Calculated properties

When hexagonal ScTa5 (P-62m, hexagonal) (at 1 GPa) is calculated with r2SCAN, the theoretical density is 13.81 g/cc, the average nearest-neighbour interatomic distance is 2.927 Å and the minimum Ta–neighbor distance d_min is 2.878 Å.
When cubic CaFe7O12 (Im-3, cubic) is calculated with PBEsol (remark: not the ground state), the refractive index at a wavelength of 589 nm is 2.391 and the refractive index at a wavelength of 193 nm is 1.531.
When rhombohedral Pd3Al2Sn3 (R-3m, rhombohedral) is calculated with PET-OMAD-S (machine-learned potential), the formation enthalpy is -0.28 eV/atom.
When hexagonal FeCoAl (P63/mmc, hexagonal) is calculated with MACE-MPA-0 (machine-learned potential) (remark: without LO-TO splitting), the highest phonon wavenumber at q = 0 (without LO–TO splitting) is 366 cm^-1.